Computed values

formula; space group; system; theory; result
cubic Cu3PSe4; P-43m, #215; -; DFT-HSE06; density of states within about 0.2 eV of the Fermi level 0.128 states/eV per atom
cubic Pd3In; Pm-3m, #221; -; r²SCAN+D3(BJ)-ATM; "density of states within about 0.2 eV of the Fermi level 0.731 states/eV per atom; Drude plasma energy (mean over directions) 5.447 eV; resistivity times mean free path, ρλ (mean over directions) 9.907 10⁻¹⁶ Ω m²"
orthorhombic TaW3Mo4; Pmmm, #47; -; DFT-PBEsol; density of states within about 0.2 eV of the Fermi level 0.530 states/eV per atom
cubic Hf2RuCu; Fm-3m, #225; -; optB88-vdW; "density of states within about 0.2 eV of the Fermi level 0.751 states/eV per atom; mean Fermi velocity 3.752 10⁵ m/s"
hexagonal Ti4AuC2S; P-6m2, #187; on the lattice of V4AuC2S; OFR2; density of states within about 0.2 eV of the Fermi level 0.612 states/eV per atom
rhombohedral Sc4Au3In; R-3m, #166; +1% biaxial strain in the (10-10) plane; r²SCAN+SOC; "density of states within about 0.2 eV of the Fermi level 0.668 states/eV per atom; energy relative to the unstrained cell 1.938 meV/atom; mean in-plane stress, positive in tension 1.497 GPa"
rhombohedral InBNAs; R3m, #160; -; OFR2; density of states within about 0.2 eV of the Fermi level 0.035 states/eV per atom
rhombohedral SrMgPdZn; R3m, #160; -; BEEF-vdW; "density of states within about 0.2 eV of the Fermi level 0.528 states/eV per atom; mean Fermi velocity 6.246 10⁵ m/s"
rhombohedral ZnMn4S2Te3; R3m, #160; on the lattice of ZnCd4S2Te3; DFT (LDA); "density of states within about 0.2 eV of the Fermi level 0.494 states/eV per atom; spin polarisation near the Fermi level -67.07 %; largest spin moment on one atom 4.397 μB"
hexagonal ScHfO2; P63/mmc, #194; on the lattice of ScHfN2; OFR2; density of states within about 0.2 eV of the Fermi level 0.434 states/eV per atom
tetragonal MnIn2; P4/mmm, #123; -; DFT-HSE06; "density of states within about 0.2 eV of the Fermi level 0.412 states/eV per atom; spin polarisation near the Fermi level -16.33 %; largest spin moment on one atom 4.208 μB"
cubic Zr3Zn; Pm-3m, #221; -; DFT-r2SCAN; "density of states within about 0.2 eV of the Fermi level 0.866 states/eV per atom; Drude plasma energy (mean over directions) 3.605 eV; resistivity times mean free path, ρλ (mean over directions) 15.41 10⁻¹⁶ Ω m²"
Zn2LaSi2; P4/mmm; on the lattice of Mg2LaSi2; WC; density of states within about 0.2 eV of the Fermi level 0.318 states/eV per atom
hexagonal ordered In0.875Al0.125; P-6m2, #187; -; MS0; density of states within about 0.2 eV of the Fermi level 0.447 states/eV per atom
tetragonal AgLaZnIn2; I4mm, #107; -; DFT-PBEsol; "density of states within about 0.2 eV of the Fermi level 0.517 states/eV per atom; shear modulus (Hill average) 32.19 GPa; Young's modulus (Hill average) 84.25 GPa; elastic constant C11 109.0 GPa; elastic constant C12 42.06 GPa; elastic constant C13 63.97 GPa"
Zr2Ti2AsSb; I4mm; -; DFT-r2SCAN; density of states within about 0.2 eV of the Fermi level 0.559 states/eV per atom